Computed values

Ba<sub>2</sub>LaTi<sub>2</sub>O<sub>7</sub> (I4/mmm), neutral point defect Vac<sub>Ba</sub>, 24 atoms per supercell / PBEsol / mean outward shift of the defect site's first shell of neighbours: 0.046 Å / largest shift of a host atom: 0.318 Å
MgWPd<sub>6</sub> (P4/mmm), neutral point defect Mg<sub>Pd</sub> (next to 2 Mg, 8 Pd and 2 W), 32 atoms per supercell / r2SCAN / mean outward shift of the defect site's first shell of neighbours: 0.014 Å / largest shift of a host atom: 0.134 Å
Rb<sub>2</sub>LiLuCl<sub>6</sub> (Fm-3m), neutral point defect Vac<sub>Lu</sub>, 40 atoms per supercell / PBEsol / mean outward shift of the defect site's first shell of neighbours: -0.176 Å / largest shift of a host atom: 0.987 Å
ordered InGaS<sub>0.5</sub>Te<sub>2.5</sub> (Cm), neutral point defect S<sub>Te</sub> (next to 1 Ga and 2 In), 30 atoms per supercell / r2SCAN / mean outward shift of the defect site's first shell of neighbours: -0.131 Å / largest shift of a host atom: 0.187 Å
CaPd4In2Sn (R-3m), neutral Ca-on-In antisite, 32-atom cell / r2SCAN / mean outward shift of the defect site's first shell of neighbours: 0.051 Å / largest shift of a host atom: 0.163 Å
ordered Cd<sub>0.25</sub>Hg<sub>0.75</sub>Se<sub>0.25</sub>Te<sub>0.75</sub> (Amm2), neutral point defect Hg<sub>Se</sub>, 32 atoms per supercell / r2SCAN / mean outward shift of the defect site's first shell of neighbours: 0.148 Å / largest shift of a host atom: 1.823 Å
Ac2PH2Br (P-3m1), neutral Ac vacancy, 24-atom cell / r2SCAN / mean outward shift of the defect site's first shell of neighbours: -0.041 Å / largest shift of a host atom: 1.844 Å
Ca<sub>2</sub>Pd<sub>3</sub>Sb<sub>2</sub> (C2/m), neutral point defect Vac<sub>Pd</sub> (6-fold site), 28 atoms per supercell / r2SCAN / mean outward shift of the defect site's first shell of neighbours: -0.009 Å / largest shift of a host atom: 0.114 Å
BaMg<sub>2</sub>InGa (I4mm), neutral point defect Ba<sub>Mg</sub>, 25 atoms per supercell / r2SCAN / mean outward shift of the defect site's first shell of neighbours: 0.275 Å / largest shift of a host atom: 0.322 Å
InClBr<sub>2</sub> (C2), neutral point defect Cl<sub>Br</sub> (site 1 of 2), 32 atoms per supercell / r2SCAN+D3(BJ) / mean outward shift of the defect site's first shell of neighbours: -0.011 Å / largest shift of a host atom: 0.077 Å
Li<sub>2</sub>CrF<sub>6</sub> (P4<sub>2</sub>/mnm), neutral point defect Vac<sub>Li</sub>, 36 atoms per supercell / PBEsol / mean outward shift of the defect site's first shell of neighbours: 0.079 Å / largest shift of a host atom: 0.139 Å
Y<sub>6</sub>PAs<sub>5</sub> (C2/m), neutral point defect Vac<sub>As</sub> (site 1 of 3), 36 atoms per supercell / r2SCAN / mean outward shift of the defect site's first shell of neighbours: 0.056 Å / largest shift of a host atom: 0.067 Å